Computed values

a shorted capacitor of tetragonal (P4mm) PbZr0.5Ti0.5O3 (001) between Ir-ended IrAl(001) electrodes, 17 cation planes thick, ending in (Zr,Ti)O2, ordered alloy, CsCl-type IrAl strained to fit the film, abrupt single-domain model, at the interface that the polarization points toward
functional: r2SCAN+rVV10
remark: not checked against measurements; the electrode is strained by up to 5.7%
areal density of contacts from the film's O to the electrode's Ir: 12.6 per nm²
shortest length of contacts from the film's O to the electrode's Ir: 2.20 Å
mean length of contacts from the film's O to the electrode's Ir: 2.20 Å
areal density of contacts from the film's Ti to the electrode's Ir: 12.6 per nm²
shortest length of contacts from the film's Ti to the electrode's Ir: 2.72 Å
mean length of contacts from the film's Ti to the electrode's Ir: 2.72 Å